tetragonal Tl3Cu2Br4Cl2 (I4/mmm) by r2SCAN+rVV10 -> net moment 0.02 μB/atom
KUO2(SO4)(OH)·H2O (P21/c) by r2SCAN shifted to the HSE06 gap -> refractive index at 589 nm (at 30° from c) 1.64, refractive index at 589 nm (along b) 1.70, refractive index at 589 nm (at 12° from a) 1.76
monoclinic ordered Ag2Ga2.5Al0.5 (P2/m) by r²SCAN -> colour CIELAB (L*) 91, colour CIELAB (a*) 1, colour CIELAB (b*) 2, colour CIELAB (C*) 2
hexagonal NbCu2 (P6/mmm) by r²SCAN -> states at the Fermi level per eV per atom of its element (Nb 4d) 0.53, states at the Fermi level per eV per atom of its element (Cu 3d) 0.048
Cs2Mg3F8 (C2/m) by r²SCAN -> electrons per atom (filled shells, Cs 5p) 5.9, band centre from the valence band top (filled shells, Cs 5p) -4.65 eV, electrons per atom (filled shells, F 2p) 5.8, band centre from the valence band top (filled shells, F 2p) -1.23 eV
monoclinic La4RhPd2 (Cm) by r²SCAN -> calculated band gap 0.00 eV
orthorhombic La2RhGe3 (Pmm2) by r²SCAN -> interband ε2 (3 eV) 12, interband ε2 (5 eV) 9.9
orthorhombic ScC (scandium monocarbide) (Pnma) by r²SCAN -> interband ε2 (3 eV) 5.5, interband ε2 (5 eV) 8.1